DFT results

[SevenNet-0 (machine-learned potential)] SnTiS₂Se₂, sheet: ΔEf = -0.8 eV atom⁻¹